Simulation summary

CuAu-ordered In<sub>0.5</sub>Ga<sub>0.5</sub>Sb, neutral V<sub>In</sub>, 32 atoms/cell by LAK => calculated E<sub>gap</sub> (HOMO-LUMO) 0.000 eV
LiC6 (P6/mmm), (10-10) surface, 11.2 Å film by PBEsol => work function 5.52 eV
Lu2Si3N4O3 (P-421m) by MACE-MPA-0 (machine-learned potential) => mean atomic volume 11.6 A^3/atom
GaB6As (C2) by r²SCAN => density of states within about 0.4 eV of the Fermi energy 0.123 states/eV per atom
RuRhAl (I4mm), neutral V<sub>Rh</sub>, 27 atoms/cell by SCAN => density of states within about 0.4 eV of the Fermi energy 1.119 states/eV per atom
A-type yttria (P-3m1), N<sub>O</sub> (6-fold site), N doping level: 5.56% by HSE06 => calculated widest band gap in the vicinity of the Fermi level 2.594 eV, calculated E<sub>gap</sub> (HOMO-LUMO) 2.042 eV, M<sub>tot</sub> per cell 1 μB, highest spin magnetic moment among all atomic sites 0.555 μB [measured: undoped Y2O3 (Ia-3): band gap = 5.6 eV (approximate)]
Si<sub>2</sub>CGe(11-20) (P3m1), t<sub>film</sub> = 5.2 Å by PET-MAD-S 1.6 (machine-learned potential) => surface energy σ 0.71 J/m^2
Fe<sub>2</sub>CoNi (Pmmm) by SevenNet-0 (machine-learned potential) => formation energy per atom -0.05 eV per atom